{"compound": "Cr", "system": "(001) film, about 10 Å thick", "method": "GGA-PBE", "remark": "doubtful", "electron work function [eV]": 3.66}
{"compound": "hexagonal close-packed Y (10-10)", "system": "t_film = 6.2 Å", "method": "GGA-PBE", "electron work function [eV]": 3.19, "measured": "Y (hcp, P63/mmc): work function = 3.1 eV (polycrystal)"}
{"compound": "AgAl (11-20)", "space_group": "R-3m", "system": "t_film = 10.4 Å", "method": "DFT-LDA", "electron work function [eV]": 4.52}
{"compound": "PdAl2", "system": "(111) film, about 14 Å thick, with Cd for the outermost Al", "method": "rev-vdW-DF2", "electron work function [eV]": 3.89}
{"compound": "delafossite PtCoO2 (11-20)", "system": "t_film = 5.7 Å", "method": "GGA-PBE", "electron work function [eV]": 4.92}
{"compound": "TaN", "system": "(11-20)-cut slab, ≈9-Å-thick layer", "method": "HSE", "remark": "doubtful: this k-mesh is coarse for a metal", "electron work function [eV]": 4.64}
{"compound": "SnSb (1 0 0)", "space_group": "P4/mmm", "system": "t_film = 12.4 Å", "method": "GGA-PBE", "electron work function [eV]": 4.14}
{"compound": "CuAuSn", "system": "(001) film, about 13 Å thick ({001} on the underlying tetragonal axes), with Sb for the outermost Sn", "method": "GGA-PBE", "electron work function [eV]": 4.63}
{"compound": "TiCoSi (1 0 0)", "space_group": "Pnma", "system": "t_film = 12.1 Å", "method": "DFT-LDA", "electron work function [eV]": 4.93}
{"compound": "CoCu", "space_group": "P-6m2", "system": "(11-20) surface, 6.2 Å film", "method": "optB86b-vdW", "electron work function [eV]": 4.66}
{"compound": "TaNb2N3 (11-20)", "space_group": "P-6m2", "system": "t_film = 8.8 Å", "method": "GGA-PBEsol", "electron work function [eV]": 4.26}
{"compound": "TiPtSe3Te", "system": "arsenic atom occupying a tellurium lattice site (As_Te) in a sheet, 25% As substitution", "method": "GGA-PBEsol", "remark": "doubtful", "electron work function [eV]": 4.74}